{"formula": "ZnCl2", "sg": "R-3m", "xc": "optB88-vdW", "bulk modulus [GPa]": 27, "measured": "ZnCl2 (distorted CdI2 type): bulk modulus 45 GPa (high-pressure form)"}
{"formula": "monoclinic CrWN2", "sg": "Cm, monoclinic", "case": "-2.25% equibiaxial strain in (001)", "xc": "DFT-LDA", "net moment [μB/atom]": 0.00}
{"formula": "RbMgCrCl6", "sg": "P312", "case": "on the lattice of RbMgCrBr6", "xc": "DFT (PBEsol)", "remark": "doubtful", "mean electron mass [m_e]": 6.01}
{"formula": "Pb3Sb2O8", "sg": "C2/m", "case": "-1.5% biaxial strain in the (001) plane", "xc": "DFT-LDA", "hole mass (harmonic mean over directions) [m_e]": 1.317}